formula, symmetry, system, theory, result
monoclinic Pd₂Pt₇Sb₂Te₆, "Cm, monoclinic", -, r2SCAN+rVV10, density 11.39 g/cm³; energy above competing phases 52 meV/atom; cohesive energy 4.60 eV/atom; states at Fermi level 0.41 per eV per atom
tetragonal BaSrHf₂O₆, "I-42m, tetragonal", "ion: Cu, by: interstitial, directions: 1", "r2SCAN (on a learned potential's structures, which DFT didn't relax again where its forces were small, with any size correction from that potential's own relaxations)", migration barrier for interstitial Cu 1.65 eV
tetragonal Li₄O(OH)₂, "I4/mmm, tetragonal", -, HSE, computed least direct gap 5.71 eV
tetragonal InSbO₄, "I4₁md, tetragonal", -, optB86b-vdW, volume 12.5 Å³ per atom
LaRhGe, P4/nmm, -, r²SCAN, net moment 0.00 μB per atom
Na3BaAcO4, Cm, -, r²SCAN, net moment 0.00 μB per atom
"Si with 25% Ge, doped with 10^20.02 cm⁻³ Ga, grown at 900 °C", -, -, r2SCAN, log10 of the holes per cm³ 20.02; log10 of the solubility per cm³ 20.44; supersaturation -0.209 eV
orthorhombic LuCuGe, "Pnma, orthorhombic", -, GGA-PBEsol, net moment 0.00 μB per atom